Calculated properties

* KInS2 (I4/mcm), (110) surface, against: water: band alignment (HSE06, as a correction to r2SCAN+rVV10) (remark: about 2.7 eV less on a face of like energy) HSE06 driving force for photocatalytic H₂ evolution at pH 7 3.20 eV
* Na$_3$CuGeSi$_3$ (Pmn2$_1$, No. 31): r²SCAN calculated density 2.83 g/cm³, cohesive energy per atom 3.20 eV/atom, total DOS at the Fermi energy 0.037 per eV per atom
* Ca$_8$Ga$_{12}$O$_{25}$(O$_2$) (Amm2, No. 38): HSE06 calculated E$_g$ 4.2 eV
* MnTi$_2$O$_6$(110) surface (P4$_2$/mnm, No. 136), on: cation: r2SCAN+U E$_{ad}$ of H$_2$O on a metal(loid) cation -1.03 eV, E$_{ad}$ of NH$_3$ on a metal(loid) cation -1.54 eV, relative energy of adsorption ΔE$_{ad}$(H$_2$O) − ΔE$_{ad}$(NH$_3$) at a surface metal or metalloid ion 0.51 eV
* Fe$_7$Pd$_6$ (Pbam, No. 55), H interstitial (H$_{\mathrm{i}}$): r²SCAN change in total cell magnetisation on addition of one hydrogen atom -0.35 μ_B, net moment loss −ΔM on addition of one H atom 0.35 μ_B
* Ba$_6$RuPo$_2$(110) surface (Fm$\bar{3}$m, No. 225): r2SCAN+rVV10 electron work function 2.4 eV
* Y$_5$Rh$_4$(001) surface (Pnma, No. 62): r²SCAN surface energy 1.3 J/m^2
* Sc$_7$C$_5$ (C2/m, No. 12): r2SCAN+rVV10 ΔE$_f$ -0.6 eV/atom